Calculated properties

ScRu4Sn3 [I4/mmm] by r²SCAN → DOS at E<sub>F</sub> 0.18 per eV per atom
AgAu<sub>4</sub>Zn<sub>2</sub>Si (silver gold zinc silicide) [R-3m] by r²SCAN → DOS at E<sub>F</sub> 0.26 per eV per atom
MnRhTiSe<sub>4</sub> (manganese rhodium titanium selenide) [Cm] by r²SCAN → DOS at E<sub>F</sub> 0.30 per eV per atom
Sr<sub>8</sub>Ir<sub>2</sub>In intermetallic [C2/m] by r²SCAN → DOS at E<sub>F</sub> 0.74 per eV per atom
La<sub>3</sub>ZnSi<sub>3</sub> (lanthanum zinc silicide) [Imm2] by r²SCAN → DOS at E<sub>F</sub> 0.43 per eV per atom
CaLa6Se8 [Fm-3m] by r²SCAN+rVV10 → DOS at E<sub>F</sub> 0.30 per eV per atom
BaCo<sub>8</sub>P<sub>4</sub> (barium cobalt phosphide) [I4/m] by r²SCAN → DOS at E<sub>F</sub> 0.63 per eV per atom
Ca<sub>2</sub>NiSn<sub>2</sub> intermetallic [C2/m] by r²SCAN → DOS at E<sub>F</sub> 0.48 per eV per atom